Calculated properties

With TASK on r2SCAN geometries, we obtain for Se-doped AlN (P63mc, 1.39% of N sites substituted, 6.7×10²⁰ cm⁻³) (periodic array of neutral dopants, undoped r2SCAN lattice, site symmetry m, no SOC) (remark: not checked against measurements) an energy of the lowest majority-spin VBM-derived level relative to the undoped VBM of -0.340 eV, a spectral weight (SW) of the lowest-energy majority-spin level arising from VBM splitting of 9 %, an energy shift on doping of the second-lowest component of the split valence band maximum in the majority-spin channel of 0.026 eV and a majority-spin spectral weight of the second-lowest level of the split valence band edge of 89 %. With TASK on r2SCAN geometries, we obtain for ZnSe (F-43m) at 6.25% Sb occupancy of the Se site (1.4×10²¹ Sb atoms per cm³) (periodic charge-neutral doping, pristine r2SCAN lattice constants, SOC not included) (remark: not checked against measurements; its carriers are neither clearly free nor bound; the valence band edge is ill-defined) a change in energy with doping of the lowest level split from the top of the valence band, for minority spin of -0.344 eV, a spectral weight of the lowest minority-spin level formed by the splitting of the top of the valence band of 41 %, a change in energy with doping of the next-to-lowest level split from the top of the valence band, for minority spin of 0.631 eV and a minority-spin spectral weight of the second-lowest level of the split valence band edge of 56 %. Calculations on Zn2SnO4 (P4122) with Ti on 6.25% of the Zn sites (1.5×10²¹ cm⁻³) (periodic array of neutral dopants, site beside 6 O, at the undoped r2SCAN lattice, site symmetry 2, no spin-orbit coupling) with HSE06 on r2SCAN geometries (remark: not checked against measurements) yield an energy of the lowest majority-spin VBM-derived level relative to the undoped VBM of -0.420 eV, a spectral weight (SW) of the lowest-energy majority-spin level arising from VBM splitting of 10 %, an energy shift on doping of the second-lowest component of the split valence band maximum in the majority-spin channel of -0.073 eV, a majority-spin spectral weight of the second-lowest level of the split valence band edge of 47 %, a ΔE of the third-lowest VBM-derived level on doping, majority spin of 0.020 eV and a spectral weight of the third-lowest level into which the valence band edge splits, majority spin of 26 %. With LAK on r2SCAN geometries, we obtain for BP (F-43m) with Ge on 3.12% of the P sites (1.3×10²¹ cm⁻³) (periodic array of neutral dopants, at the undoped r2SCAN lattice, no spin-orbit coupling) (remark: not checked against measurements) a shift of the lowest VBM sublevel (doped − undoped) of -1.076 eV, a spectral weight (SW) of the lowest of the levels split from the top of the valence band of 8 %, a doping-induced shift of the second-lowest sublevel of the split valence band edge of 0.210 eV and a share of the valence-band-edge spectral weight in the second-lowest split level of 91 %.